Q: What does optB88-vdW give for a neutral Si vacancy defect (next to 2 Co, 4 Ni and 3 Pt) in CoPt4Ni3Si4 (Pm, monoclinic) (24-atom supercell, elemental reference states) (remark: doubtful: it includes the strain energy of another functional's geometry)?
A: The ΔE_f is 2.20 eV.

Task: estimate the r2SCAN meta-GGA result for a neutral N vacancy defect in Sc4Ga2CN (P-3m1, trigonal) (32-atom supercell, elemental reference states).
Answer: ΔE_f 4.79 eV